formula, space group, system, functional, remark, M_tot per cell [Bohr magnetons], largest local spin magnetic moment μ_spin [Bohr magnetons]
barium sulphide, "R-3m, #166", "neutral S vacancy, biaxially strained by +0.8% in the (111) plane, cell of 32 atoms", DFT-PBEsol, "doubtful: the moment doesn't fit the electron count, so bands are partly filled on this k-mesh", 0.750, 0.015
Cd8S5SeTe2, "Pmm2, #25", "neutral Cd vacancy (site 1 of 6), 32 atoms per supercell", DFT (r2SCAN), "doubtful: the moment doesn't fit the electron count, so bands are partly filled on this k-mesh", 0.728, 0.179